DFT results

Compound; Symmetry; Functional; Result
Bi₂MnF₈; C2/m, monoclinic; r2SCAN+U; bulk modulus 103 GPa
La₈In₂Al; C2/m, monoclinic; r²SCAN; heat of formation -0.33 eV/atom
Rb₂YbCdAs₂; P4̄m2, tetragonal; r2SCAN+rVV10; "electron DOS effective mass 0.65 m_e; effective density of states for electrons at T = 300 K 1.3e+19 per cm³; spacing of the two lowest CBs 0.65 eV; VB1–VB2 splitting 0.00 eV"
MgZr₃Tc₂; P4/mmm, tetragonal; r²SCAN; "average Zr Bader charge 1.03 e; average Tc Bader charge -1.81 e"